Simulation summary

Formula, Space group, Case, Method, Remark, Electron affinity χ [eV], experiment
arsenopyrite (iron arsenic sulfide), -, "(010) surface, 11.2 Å thin film", DFT (PBEsol), doubtful, 4.75, -
GeBi2Te4, -, "free-standing 2D crystal, +1% in-plane biaxial strain", DFT (PBEsol), -, 4.38, -
AuAlTe2 (gold aluminum telluride), "P3m1, no. 156", "(11-20) surface, 6.6 Å thin film", DFT (PBEsol), -, 4.69, -
BiSbSeTe2, -, free-standing 2D crystal, SCAN, -, 4.53, -
Sb2Te3, R-3m, "sheet, 2 layers", PBE+D3(BJ), -, 4.25, -
Hf2ZrSe6 (hafnium zirconium selenide), "C2/m, no. 12", "free-standing 2D crystal, 1-layer slab", HSE06@PBE, -, 4.66, -
lithium metasilicate, "Cmc21, no. 36", "(110) surface, 9.2 Å thin film", DFT (PBE), -, 2.46, -
MgZnO2, P3m1, "(11-20) surface, 4.9 Å film", DFT-LDA, -, 3.91, -
w-boron nitride, "P63mc, no. 186", "(11-20) surface, 6.4 Å thin film", HSE06@PBE, -, 2.29, "BN (cubic, F-43m): electron affinity -0.3 eV"
InAlPAs, R3m, "(11-20) surface, 10.1 Å film", DFT (PBE), -, 4.19, -
molybdenum diselenide, -, free-standing 2D crystal, DFT (PBE), -, 3.89, -
Ga6SeS5, -, sheet, DFT (PBE), doubtful, 3.71, -
Pb5S4Se, R-3m, "(11-20) surface, 4.2 Å film", DFT (PBEsol), -, 3.13, -
ZrSiC2, "R3m, no. 160", "(11-20) surface, 9.9 Å thin film", PBE0@PBE, -, 2.19, -
SnSi3H, -, "free-standing 2D crystal, chlorine replacing the outermost hydrogen", DFT-LDA, -, 5.20, -
zinc-blende ZnO, -, "(110) surface, 6.5 Å thin film", HSE06@PBE, -, 4.56, ZnO (P63mc): electron affinity 4.3 eV (quoted as conduction band energy)